First-principles data

compound & symmetry & theory & mean atomic volume [A^3/atom] \\
\hline
lanthanum cobalt germanide (LaCo2Ge2) & I4/mmm, No. 139 & DFT (PBEsol) & 16.5 \\